Simulation summary

1. Hf4GeN2 in Cmcm: r2SCAN real permittivity ε′ at 633 nm 0.69, Im(ε) at 633 nm 19